Simulation summary

a-InGaO (In:Ga = 1:5), O atom (bonded to 1 In and 2 Ga; 3.73 Å from the defect) at an O vacancy with one H 2.2 Å away (charge -1; as H on metal; the missing O was bonded to 3 Ga; the metals nearest to the vacant site are Ga at 1.5 Å, Ga at 1.6 Å, Ga at 2.2 Å, In at 3.2 Å and Ga at 3.4 Å) by HSE06 on r²SCAN geometries (remark: such values missed their lab check; a learned potential made the glass; metals trap two of the electrons, and in HSE06 such forms are almost never as stable as charge +1) -> nuclear quadrupole coupling constant C_Q of ¹⁷O 6.92 MHz
a-InZnO (In:Zn = 1:2), O atom (bonded to 2 In and 2 Zn; to 2 In and 1 Zn without the defect; 3.38 Å from the defect) at an O vacancy (charge +2; the missing O was bonded to 2 In and 2 Zn; nearest metals In at 2.4 Å, In at 2.4 Å, Zn at 2.5 Å, Zn at 2.5 Å and Zn at 2.8 Å) by LAK on r²SCAN geometries (remark: such values missed their lab check; a learned potential made the glass; includes a lasting rearrangement of the glass) -> nuclear quadrupole coupling constant C_Q of ¹⁷O 1.88 MHz
amorphous In-Ga-Zn oxide (In:Ga:Zn = 1:3:6), O atom (bonded to 2 In, 1 Ga and 1 Zn; 2.82 Å from the defect) at an O vacancy with one H 2.4 Å away (charge -1; as H on metal; the missing O was bonded to 2 In, 1 Ga and 1 Zn; the metals nearest to the vacant site are In at 1.7 Å, Ga at 1.9 Å, Zn at 2.3 Å, In at 2.6 Å and Zn at 3.4 Å) by DFT (r2SCAN) (remark: such values missed their lab check; a learned potential made the glass; it may ionize in a larger cell; metals trap two of the electrons, and in HSE06 such forms are almost never as stable as charge +1) -> nuclear quadrupole coupling constant C_Q of ¹⁷O -2.06 MHz, η (EFG) 0.83
a-GaZnO (Ga:Zn = 2:1), O atom (bonded to 3 Ga at 1.87 to 1.88 Å), defect-free, quenched sample 3 by DFT (r2SCAN) (remark: such values missed their lab check; a learned potential made the glass) -> nuclear quadrupole coupling constant C_Q of ¹⁷O 5.17 MHz, η (EFG) 0.16
amorphous In-Zn oxide (In:Zn = 1:3), O atom (bonded to 1 In and 4 Zn at 1.99 to 2.31 Å), defect-free, quenched sample 7 by DFT (r2SCAN) (remark: such values missed their lab check; a learned potential made the glass) -> nuclear quadrupole coupling constant C_Q of ¹⁷O 1.99 MHz, η (EFG) 0.28
a-GaZnO (Ga:Zn = 5:1), O atom (bonded to 3 Ga; 3.04 Å from the defect) at interstitial H (charge -1; as H on metal; nearest metals Ga at 1.7 Å, Ga at 1.8 Å, Ga at 2.8 Å, Ga at 3.0 Å and Ga at 3.6 Å) by LAK on r²SCAN geometries (remark: such values missed their lab check; a learned potential made the glass; usually not the lowest form at this charge; includes a lasting rearrangement of the glass) -> nuclear quadrupole coupling constant C_Q of ¹⁷O 4.63 MHz
amorphous 3:2:1 indium-gallium-zinc oxide, O atom (bonded to 2 In and 2 Zn at 1.98 to 2.21 Å), defect-free, quenched sample 6 by DFT (r2SCAN) (remark: such values missed their lab check; a learned potential made the glass) -> nuclear quadrupole coupling constant C_Q of ¹⁷O -1.85 MHz, η (EFG) 0.60
a-InGaO (In:Ga = 2:1), O atom (bonded to 3 In; 2.76 Å from the defect) at an O vacancy holding two H (charge +2; as one H on metal and a hydroxyl; the missing O was bonded to 4 In; nearest metals In at 2.1 Å, In at 2.2 Å, In at 2.5 Å, In at 2.6 Å and Ga at 3.6 Å) by LAK on r²SCAN geometries (remark: such values missed their lab check; a learned potential made the glass) -> nuclear quadrupole coupling constant C_Q of ¹⁷O 5.31 MHz